Simulation summary

Calculations on neutral v_S (site 4 of 6) in WMo2S6 (tungsten molybdenum sulfide) [Cm, #8] (27 atoms per supercell) with GFN1-xTB (tight binding) (remark: doubtful: it relaxed to a cell whose proportions differ from the given one's by over 8%) yield a calculated widest gap near the Fermi level of 0.841 eV and a calculated gap between filled and empty levels of 0.841 eV.
Calculations on a (100) slab of WGeSi [Cmmm, #65] (4.7 Å thick layer) with PBE yield a mean distance to the nearest neighbour of 2.610 Å, a distance between the film's outermost nuclei of 3.434 Å and a shortest distance between two atoms of 2.531 Å.
Calculations on neutral Ga_i in InGaAl2O6 (indium gallium aluminum oxide) [R3, #146] (relative to the pure elements, supercell of 40 atoms) with PBE yield a formation energy of 6.8 eV.
Calculations on neutral v_Sn (site 2 of 2) in HgZn2Sn3P6 (mercury zinc tin phosphide) [P-4m2, #115] (24 atoms per supercell) with PBE yield a mean outward shift of the defect site's first shell of neighbours of -0.076 Å and a largest shift of a host atom of 0.167 Å.
With HSE06@PBE, we obtain for a (100) slab of monoclinic GaInO3 (6.4 Å thick layer) (remark: doubtful: the step to a band edge, which was taken from another method's bands, may not hold here) a calculated band gap of 3.5 eV. In the lab, bulk GaInO3 (β-Ga2O3 type, C2/m) shows a band gap of 3.3 eV (approximate).
With PET-MAD-S 1.6 (machine-learned potential), we obtain for a neutral S-on-Se antisite (site 1 of 2) in a sheet of Hf3S4Se2 (27-atom cell, from the pure elements) a formation energy of -0.5 eV.
With SevenNet-l3i5 (machine-learned potential), we obtain for FeTl2GeTe4 [I-42m, #121] a shear modulus (Hill average) of 7.80 GPa, a Young's modulus (Hill average) of 20.69 GPa, an elastic constant C11 of 27.84 GPa, an elastic constant C12 of 18.15 GPa, an elastic constant C13 of 11.82 GPa and an elastic constant C33 of 40.60 GPa.
Calculations on GaAl2In3P3As3 [Cm, #8] with PBEsol+D3(BJ) yield a formation energy of -0.2 eV per atom.
Calculations on the (110) surface of zinc-blende GaP [F-43m] (7.7 Å film) with PBEsol yield a calculated band gap of 1.1 eV. In experiments on bulk GaP (zincblende, F-43m), the band gap is 2.3 eV (300 K).
Calculations on a (110) slab of zinc-blende GaSb (8.6 Å thick layer) with HSE06 yield an electron affinity of 3.7 eV. In experiments on it, the electron affinity is 4.06 eV (single crystal, (110) face, photoelectric threshold minus gap).
Calculations on V substituting for Si (site 3 of 3) in Sn2Si3CGe4 [Imm2] (1 in 9) with PBE yield a lattice constant a of 3.830 Å, a lattice constant b of 4.006 Å, a lattice constant c of 28.83 Å, a mean distance from the doped site to its 4 nearest neighbours of 2.435 Å and a change in volume per atom of 0.517 %.
Calculations on a (001) slab of NiLaBN [P4/nmm, #129] (22.1 Å thick layer) with vdW-DF2 (remark: doubtful: it includes the strain energy of another functional's geometry) yield a surface energy of 0.8 J/m².